Computed values

HCO adsorbed on Rh(111) precovered with 2.5 Me-amd per nm², 1.57 nm² cell, Me-amd: N,N'-dimethylacetamidinate
functional: rev-vdW-DF2
remark: this method missed its lab check on clean surfaces
E_f [CH4(g)/H2O(g)/H2(g) reference]: 1.08 eV

interstitial O in amorphous In-Ga oxide (In:Ga = 1:1), at a site where it rests at charge 0 as a peroxide ion, with O bonded to Ga at 2.00 Å, In at 2.16 Å, and O bonded to In at 2.22 Å, In at 2.34 Å, In at 2.53 Å, Fermi level at the conduction band minimum, against ½O2
functional: HSE06 (relaxed in HSE06)
remark: a learned potential made the glass; not checked against measurements, and a related check on crystals missed; one site in one model; includes a lasting rearrangement of the glass
formation energy of the defect in the -1 charge state: 0.41 eV
formation energy of the defect in the -2 charge state: -1.41 eV

H interstitial near the amorphous Al2O3/amorphous SiO2 interface, within amorphous Al2O3, 2.6 Å off interface 1, attached to 1 O in charge state q = +1, to 2 Al in charge state q = -1, electron chemical potential at the VBM of a-Al2O3, H2 molecules as reference
functional: DFT-r2SCAN
remark: one site in one model; not checked against measurements
formation energy, charge state +1: -2.29 eV

near-interface W vacancy in the amorphous HfO2/monolayer WS2 stack, 3.1 Å into the monolayer WS2 from interface 2, at a site bonded to 6 S, Fermi level at the VBM of monolayer WS2, against bcc W
functional: HSE06+D3(BJ)
remark: one site in one model; a hybrid's energy for a metal is a doubtful reference; not checked against measurements
formation energy, charge state 0: 7.64 eV

O interstitial near the amorphous HfO2/amorphous InGaZnO4 interface, 1.1 Å into the amorphous InGaZnO4 from interface 1, bonded to 1 Hf + 1 O + 1 Zn at charge +2, bonded to 2 In + 1 Zn at charge -2, Fermi level at the VBM of amorphous InGaZnO4, against O2 molecules
functional: DFT-HSE06
remark: one site in one model; includes a wider rearrangement of the stack; not checked against measurements
formation energy, charge state +1: -0.33 eV

O interstitial near the amorphous ZrO2/amorphous Al2O3 interface, 2.7 Å inside amorphous ZrO2 from interface 1, 1×Al + 1×O bonding in charge state +2, 3×Al in charge state -2, Fermi level at VBM(a-ZrO2), μ referenced to gas-phase O2
functional: DFT-HSE06
remark: one site in one model; includes a wider rearrangement of the stack; the defect moves or rebonds away from this site; its depth differs with its charge; not checked against measurements
formation energy, charge state +2: -0.53 eV
formation energy, charge state +1: -0.12 eV

near-interface Si vacancy in SiO2/Si0.75Ge0.25(001) with the Si0.75Ge0.25 strained to match Si, interface 1, 0.9 Å into the Si0.75Ge0.25 layer, first shell 2 O + 2 Si, EF at the VBM (Si0.75Ge0.25), μ_Si from elemental Si
functional: HISS
remark: one site in one model; the defect moves or rebonds away from this site; includes a wider rearrangement of the stack; not checked against measurements
formation energy, charge state -1: 2.80 eV

CHCHCCC adsorbed on Al/Cu-terminated η2-CuAl (001) (b < c < a axis convention)
functional: rev-vdW-DF2
remark: this method missed its lab check
formation energy (reference species: CH4(g), H2(g)): 7.56 eV

interstitial H atom near the interface of HfO2 with GaAs(110), 1.7 Å into the amorphous HfO2 from interface 2, the lower (110) face of GaAs against HfO2, bonded to 1 O at charge +1, bonded to 1 Ga + 1 Hf at charge -1, Fermi level at the VBM of GaAs, against H2 molecules
functional: DFT-r2SCAN
remark: one site in one model; not checked against measurements
formation energy, charge state +1: -0.28 eV

a Si vacancy near the interface of nitrided SiO2 on the polar faces of 4H-SiC, 5.8 Å into the 4H-SiC from interface 1, the Si face, (0001), of 4H-SiC against nitrided SiO2, at a site bonded to 4 C, Fermi level at the VBM of 4H-SiC, against Si
functional: DFT-r2SCAN
remark: one site in one model; not checked against measurements
formation energy, charge state -1: 8.21 eV
formation energy, charge state -2: 10.17 eV
formation energy, charge state -3: 12.90 eV

atomic O adsorbed on Si-terminated IrSi(011) (axes b < a < c) precovered with 15.3 Si per nm², 1.57 nm² cell
functional: RPBE//rev-vdW-DF2
remark: the same calculation in rev-vdW-DF2 missed its lab check on clean surfaces; the layer is metastable
formation energy (reference species: H2O(g), H2(g)): -1.12 eV
shift in adsorption energy vs. the clean surface (positive if weaker): -1.59 eV

AlF2 adsorbed on Al/Ru-terminated RuAl(110)
functional: RPBE//rev-vdW-DF2
remark: the same calculation in rev-vdW-DF2 missed its lab check
formation energy referenced to solid Al and gas-phase HF and H2: -3.47 eV

W on Ga's site near the interface of amorphous Al2O3 on amorphous InGaZnO4, 0.6 Å into the amorphous InGaZnO4 from interface 2, at a site bonded to 5 O, Fermi level at the VBM of amorphous InGaZnO4, against bcc W and α-Ga
functional: DFT-r2SCAN
remark: one site in one model; not converged with the cell's size; an unsure charge correction; not checked against measurements
formation energy, charge state +3: -5.56 eV

Cl at an interstitial site in amorphous InGaZnO4 formed by cooling at 3 K/ps, site mean, EF set to the CBM, μ = ½E(Cl2)
functional: HSE06 (relaxed in HSE06)
remark: a learned potential made the glass; not checked against measurements
formation energy of the defect in the -1 charge state: -0.67 eV

P(ads) on Pt(111)
functional: RPBE//rev-vdW-DF2
remark: the same calculation in rev-vdW-DF2 missed its lab check
formation energy (reference species: PH3(g), H2(g)): -1.87 eV

one H₂O added to a-In-Ga-O (In:Ga = 1:5), either as a molecule or as 2 OH, averaged over sites lining voids, EF at EC, relative to water in the gas phase
functional: DFT-r2SCAN
remark: a learned potential made the glass; not checked against measurements, and a related check on crystals missed; without dispersion
E^f(q = 0) for the 2 OH configuration: -1.04 eV
formation energy, charge 0, as a whole molecule: -0.63 eV